Computed values

1. CaCe$_{3}$Se$_{4}$ (calcium cerium selenide) in C2/m: r2SCAN+rVV10 magnetic moment 0.00 μ_B/atom
2. MoCoB in Pnma: r²SCAN magnetic moment 0.00 μ_B/atom
3. ScPd$_{2}$In$_{2}$ intermetallic in P$\bar{3}$m1: r²SCAN magnetic moment 0.00 μ_B/atom
4. lanthanum cerium silver oxide (La₇CeAg₈O₁₆) in R3̄m: B3LYP magnetic moment 0.03 μ_B/atom